K2SrPbF8 (No. 10)
functional: r²SCAN
average Bader volume of K: 18.6 Å3
average Bader volume of Sr: 17.1 Å3
average Bader volume of Pb: 12.8 Å3
average Bader volume of F: 15.4 Å3

HfNb3Sn2C2 (P3m1)
functional: r²SCAN
average Bader volume of Hf: 13.5 Å3
average Bader volume of Nb: 14.0 Å3
average Bader volume of Sn: 24.8 Å3
average Bader volume of C: 12.2 Å3